Calculated properties

Compound & Symmetry & Case & Functional & Result \\
\hline
trigonal SnPd$_{4}$Te$_{5}$Se$_{5}$ & P3m1 & - & r2SCAN+rVV10 & ρ$_{calc}$ 7.514 g cm⁻³; average nearest-neighbour interatomic distance 2.676 Å; a-axis length 3.945 Å; c 25.86 Å; average nearest-neighbor distance at the 6-coordinate Sn site 2.933 Å \\
rhombohedral K$_{4}$ZnAsP & R3m & - & r²SCAN & a-axis length 5.683 Å; c 26.48 Å; ρ$_{calc}$ 2.204 g cm⁻³; average nearest-neighbour interatomic distance 2.862 Å; shortest Zn–neighbor distance in the first coordination shell 2.192 Å; longest Zn–X distance (X = first-shell neighbor) 2.289 Å \\
trigonal vanadium tin sulfide (VSnS$_{4}$) & P3m1 & -2.25% biaxial strain in the (0001) plane & PBE+D3(BJ) & maximum local spin moment 1.075 μB; E$_{strained}$ − E$_{unstrained}$ 11.29 meV per atom; mean biaxial stress (tension positive) -4.109 GPa \\
Mo1 P4 Ta1 V2 & P-6m2 & - & PW91 & near-Fermi-level density of states (DOS, window half-width ≈ 0.4 eV) 0.420 states/eV per atom \\